At the r²SCAN level, Bi5As3Se12 [Pm] (remark: doubtful: it relaxed to a cell whose proportions differ from the given one's by over 8%) shows an energy of formation of -0.27 eV per atom.
According to rev-vdW-DF2, an ultrathin sheet of orthorhombic PdF₄ (palladium tetrafluoride) [No. 64] (thickness 1 layer) (remark: doubtful: it includes the strain energy of another functional's geometry) has an energy of formation of -1.11 eV per atom.
According to PET-OMAD-S (machine-learned potential), CaZr4Zn5 [P4/mmm] has an energy of formation of -0.27 eV per atom.
According to GGA-PBEsol, tetragonal V₂Fe₄Ni₅Pt [No. 107] has an energy of formation of -0.14 eV per atom.
At the SCAN+rVV10 level, orthorhombic HfWPd₂Si₂ [No. 31] shows an energy of formation of -0.62 eV per atom.
At the HSE level, monoclinic ordered Ga₀.₅Al₀.₅P₀.₂₅Sb₀.₂₅As₀.₅ [No. 6] shows an energy of formation of -0.46 eV per atom.
At the GGA-PBEsol level, orthorhombic Y₃RhPd₂In₂Sn [No. 38] shows an energy of formation of -0.88 eV per atom.
At the PET-OMat-S (machine-learned potential) level, tetragonal ordered MgS₀.₈Se₀.₂ [No. 139] shows an energy of formation of -1.38 eV per atom.
At the PET-MAD-S 1.6 (machine-learned potential) level, orthorhombic ZrRhGe [No. 62] shows an energy of formation of -1.01 eV per atom.
According to HSE, rhombohedral BC₂V₆ [No. 148] (remark: doubtful: it includes the strain energy of another functional's geometry) has an energy of formation of -0.53 eV per atom.
At the LDA level, an ultrathin sheet of orthorhombic WSSe [No. 62] (thickness 1 layer) (remark: doubtful: it includes the strain energy of another functional's geometry) shows an energy of formation of -0.77 eV per atom.
At the PET-OMAD-S (machine-learned potential) level, Y2Sc4InGaC2 [I4/mmm] shows an energy of formation of -0.65 eV per atom.
At the LDA level, ZrBrClI2 [C2] (remark: doubtful: it includes the strain energy of another functional's geometry) shows an energy of formation of -1.58 eV per atom.
At the r²SCAN+SOC level, tetragonal ordered HgSe₀.₁₂₅Te₀.₈₇₅ [No. 111] shows an energy of formation of -0.23 eV per atom.
According to r²SCAN, monoclinic Sc₃SbTe₂ [No. 15] has an energy of formation of -1.26 eV per atom.
According to BEEF-vdW, rhombohedral Ca₂NH (calcium nitride hydride) [No. 166] (remark: doubtful: it includes the strain energy of another functional's geometry) has an energy of formation of -0.82 eV per atom.
At the r²SCAN level, triclinic Fr₃CsH₄O₄ [No. 1] shows an energy of formation of -1.36 eV per atom.
At the rSCAN level, cubic ordered Li₂BeSn₀.₂₅Ge₀.₇₅ [No. 215] (remark: doubtful: it includes the strain energy of another functional's geometry) shows an energy of formation of -0.21 eV per atom.
At the BEEF-vdW level, rhombohedral Co₃Ga₂Al₂ [No. 166] (remark: doubtful: it includes the strain energy of another functional's geometry) shows an energy of formation of -0.35 eV per atom.
At the r²SCAN level, LaPt2Ge [Pnma] shows an energy of formation of -1.06 eV per atom.
At the GGA-PBEsol level, trigonal La₂Ir₆Zn [No. 164] shows an energy of formation of -0.24 eV per atom.
According to HSE, tetragonal Co₄Pt₅Cu [No. 123] (remark: doubtful: it includes the strain energy of another functional's geometry) has an energy of formation of -0.41 eV per atom.
At the LDA level, orthorhombic Li₄TeSeO₈ [No. 17] (remark: doubtful: it includes the strain energy of another functional's geometry) shows an energy of formation of -1.71 eV per atom.
At the GGA-PBEsol level, monoclinic K₃Ba₆Bi₂SbO₃ [No. 12] shows an energy of formation of -1.52 eV per atom.
At the BEEF-vdW level, tetragonal TaPt [No. 123] (remark: doubtful: it includes the strain energy of another functional's geometry) shows an energy of formation of -0.58 eV per atom.
At the PET-OMAD-S (machine-learned potential) level, orthorhombic MgCd₂S₃ [No. 36] shows an energy of formation of -0.90 eV per atom.
According to MACE-MPA-0 (machine-learned potential), Sc2Mn3Ge [P63/mmc] has an energy of formation of -0.38 eV per atom.
According to PET-MAD-S 1.6 (machine-learned potential), tetragonal AuCu₄ [No. 139] has an energy of formation of 0.01 eV per atom.
According to r²SCAN+SOC, rhombohedral Ta₅V₂C₇ [No. 166] has an energy of formation of -0.67 eV per atom.
According to r²SCAN, Zr4TiC5 [I4/mmm] has an energy of formation of -1.01 eV per atom.
According to r²SCAN+SOC, tetragonal Mg₂LaZn₄ [No. 139] has an energy of formation of -0.25 eV per atom.
According to LAK, MgSc2SnSi [Pmc21] has an energy of formation of -0.48 eV per atom.